Computed values

Crystal; Symmetry; System; Functional; Remark; Result
Ni2Si; Pnma; complex of O in an interstitial position and the Si vacancy; r²SCAN; not checked against measurements; "formation energy relative to that of O's most stable site (extreme Ni-rich limit, where a native defect costs no energy) 0.00 eV; formation energy relative to that of O's most stable site (extreme Si-rich limit, where a native defect costs no energy) 2.95 eV; formation energy relative to that of O's most stable site (chemical potentials midway between their two extremes) 1.27 eV"
B4 ZnO; -; complex of a F substitutional on O and a Sn substitutional on Zn, lowest-energy configuration for each charge state; DD-r²SCAN; "the pair may not be bound; not checked against measurements"; "relaxation volume (charge +3, Fermi level at the valence band top) 22.6 Å³; relaxation volume (charge +3, Fermi level at the conduction band bottom) 30.0 Å³; slope of the formation energy with tensile biaxial strain in the (001) plane (charge +3, Fermi level at the valence band top) -321 meV/%; slope of the formation energy with tensile strain under uniaxial stress along [100] (charge +3, Fermi level at the valence band top) -88 meV/%"
O-site N with added F close to the a-HfO2/a-In2O3 interface; -; 0.6 angstroms inside the In2O3 (amorphous) from interface 1; HISS; "one site in one model; a metastable level in HSE06; the glass itself may hold the carrier; the defect moves or rebonds away from this site; an unsure charge correction; its depth differs with its charge; the same calculation in HSE06 missed its lab check"; transition level above valence band of amorphous In2O3 (+4/+3) 2.87 eV
inward diffusion of F at the Si-terminated Mo3Si(110) surface; -; the most weakly bound atom of an adsorbed layer of 10.3 F atoms/nm² (7 per cell), with the others left on the surface, from its most stable site on the surface to that up to 2.15 Å deep; RPBE + harmonic transition-state theory on rescaled rev-vdW-DF2 geometries and vibrations; "not checked against measurements; metastable, as a structure with another adatom moved lies lower; the saddle leads to a state with another adatom moved"; "log10 of the rate constant in s⁻¹ (200 °C) -43.1; log10 of the rate constant in s⁻¹ (300 °C) -33.4; log10 of the rate constant in s⁻¹ (400 °C) -26.6"
Si(100)-(2×1):OH,H (1 OH + 1 H per dimer, all OH on one side of the row); -; "reaction O-H* + O-SiH3* → (O)2SiH2* + H2 (later ligand exchange; following O-H* + SiH3(NiPr2) → O-SiH3* + HNiPr2; the grafted Si is bonded to one O of the surface), lateral cell size 1.18 nm²"; r²SCAN+rVV10; "its k-points omit Γ, so the gap may be too wide; may be largely strain"; "highest occupied level of the slab (after the step, with any gaseous product gone, relative to vacuum) -5.13 eV; lowest unoccupied level of the slab (after the step, with any gaseous product gone, relative to vacuum) -3.58 eV"
non-crystalline In-Ga oxide of metal composition In:Ga = 1:5; -; "O atom (bonded to 4 Ga; 2.43 Å from the defect) at an O vacancy (charge +2; the missing O was bonded to 1 In and 2 Ga; nearest metals Ga at 2.2 Å, Ga at 2.4 Å, Ga at 2.8 Å, Ga at 2.8 Å and In at 2.9 Å)"; r²SCAN; "not checked against measurements; a learned potential made the glass; without the cell's charged background, about 0.2 eV higher per unit of positive charge; with the core hole its sign may differ"; "initial-state O 1s binding-energy shift (relative to its element's mean in the defect-free film) 0.55 eV; initial-state O 1s binding-energy shift (relative to the same atom without the defect) 0.52 eV"
short-circuited bottom SrRuO3(001) (SrO-terminated) / tetragonal P4mm BaTiO3(001) / top Ag(001) capacitor; -; thickness 17 cation planes, TiO2 ending, SrRuO3 (cubic perovskite) and Ag (fcc) strained to fit the film, abrupt monodomain, downward polarization, plane 1 at the top interface; r²SCAN+rVV10; not checked against measurements; "density of states at the Fermi level in cation plane 7 0.0054 per eV per cation; density of states at the Fermi level in cation plane 8 5.6e-05 per eV per cation; density of states at the Fermi level in cation plane 9 0.0028 per eV per cation; density of states at the Fermi level in cation plane 10 2.9e-05 per eV per cation; density of states at the Fermi level in cation plane 11 0.0014 per eV per cation; density of states at the Fermi level in cation plane 12 1.7e-05 per eV per cation"
4H-SiC; P63mc; As on Si's site next to interstitial H, on the quasi-cubic site of Si, net spin 1 μB at charge +1 and 0 μB at charge 0, in a metastable form at charge +1; HSE; "one charge is never the lowest (negative U); such barriers missed their lab check, and real ones can be far lower"; "classical capture barrier from the configuration-coordinate curves (electron capture at charge +1) 1.60 eV; Marcus capture barrier (electron capture at charge +1) 1.59 eV; classical capture barrier from the configuration-coordinate curves (hole capture at charge 0) 0.01 eV; Marcus capture barrier (hole capture at charge 0) 0.00 eV"